DFT results

KCaBi (space group P-62m) was studied in r2SCAN+rVV10, where its net magnetic moment μ equals 0.00 μB/atom. Within DFT-PBE, LuCu2 (space group P6/mmm) is found to have a net magnetic moment μ of 0.00 μB/atom. LuBiTe2S (space group R3m) was studied in r2SCAN+D4, where its net magnetic moment μ equals 0.00 μB/atom. Within DFT-r2SCAN, MgCuSb (space group Pnma) is found to have a net magnetic moment μ of 0.00 μB/atom.